Compound & Symmetry & Case & Functional & Remark & Result \\
\hline
Ta$_{2}$Co$_{3}$Au$_{2}$ & R$\bar{3}$m & (0001) surface plane, 13.3 Å film & r2SCAN & doubtful & mean distance to the nearest neighbour 2.516 Å; distance between the film's outermost nuclei 11.98 Å; shortest distance between two atoms 2.404 Å \\
Mg$_{2}$BiPO$_{6}$ & Cmcm & Se substitutional on O (Se$_\text{O}$) (4-fold site), 1 in 24 & r2SCAN & - & substitution energy 4.74 eV \\